Computed values

Cl as an interstitial at the interface of NiSi(010) on Si(001), 1.69×10¹⁴ per cm²
functional: r2SCAN
remark: another sort of site lies lower; a lone dopant may differ; an idealized interface; this method failed its lab check
energy relative to the main interface site (as an interstitial, in the interior of Si): 2.08 eV
energy relative to the main interface site (in place of Si, in the second atomic layer of Si): -0.11 eV
energy relative to the main interface site (in place of Si, in the first atomic layer of NiSi): -0.08 eV
energy relative to the main interface site (as an interstitial, in the interior of NiSi): 3.62 eV
energy relative to the main interface site (in place of Si, in the interior of NiSi): 1.98 eV

monoclinic AlNbO4 (space group C2/m), Tb on Nb's site, in the growth that favours it most
functional: r2SCAN with HSE06 band edges
remark: further charges may be stable
formation energy with Fermi level in mid gap: 4.38 eV